Computed values

| formula | symmetry | system | theory | remark | nuclear quadrupole coupling constant (NQCC) of gallium-69 [MHz] | Voronoi atomic spin population ρ [electrons] |
|---|---|---|---|---|---|---|
| beta-Ga2O3 | C2/m | Sn on Ga's site next to interstitial O, charge 0, spin 1/2, on the Ga site with 6 O at a mean 2.00 Å, about C1 symmetry, nucleus: Ga with 5 O at 1.83 to 2.22 Å, 2.22 Å from the atom with the most spin | DD-PBE0 on HSE06 geometries | this charge is never the stable one | 23.3 | -0.008 |
| wurtzite GaN | P63mc, hexagonal | Mn incorporated on the Ga sublattice next to Sc incorporated on the Ga sublattice, charge 0, spin 2, about Cs symmetry, nucleus: Ga with 4 N at 1.94 to 1.95 Å, 3.28 Å from the atom with the most spin, mean of 2 alike | PBEsol on HSE06 geometries | - | 4.83 | 0.010 |